DFT results

Sr2ZnSeO6 [I4/m, No. 87] by r2SCAN meta-GGA -> net spin moment 0.00 Bohr magnetons per atom
Co15Ni2Pd [P-62m] by r2SCAN meta-GGA -> net spin moment 1.59 Bohr magnetons per atom
chalcopyrite LiInTe2 [I-42d, No. 122] by r2SCAN+rVV10 -> net spin moment 0.00 Bohr magnetons per atom
DyV8O12 [Imm2, No. 44] by r2SCAN+U (remark: 4f moments left out) -> net spin moment 0.00 Bohr magnetons per atom